Ag2 Ca1 Zn3 in P6/mmm, #191 by r²SCAN → mean atomic volume 18 Å³ per atom
Ga5 Ti2 in P4/mbm, #127 by r²SCAN → mean atomic volume 16 Å³ per atom